Calculated properties

| formula | case | functional | remark | vertical level above valence band of amorphous ZrO2 (charge +2 to +1) [eV] | vertical level above valence band of amorphous ZrO2 (charge +1 to +2) [eV] | mass-weighted displacement ΔQ between the charge states (+2/+1) [amu^½ Å] |
|---|---|---|---|---|---|---|
| near-interfacial V_O in an amorphous ZrO<sub>2</sub>/Al<sub>2</sub>O<sub>3</sub> bilayer, both layers amorphous | interface 1, depth 2.0 Å into a-ZrO<sub>2</sub>, 3 zirconium neighbors | HSE06 | one site in one model; a metastable level; the glass itself may hold the carrier; the defect moves or rebonds away from this site; a nearby site is lower; a lower state of another sort isn't counted; not converged with the cell's size; a lower structure may be missing; this method missed its lab check; includes rebonding | 5.01 | 2.50 | 15.7 |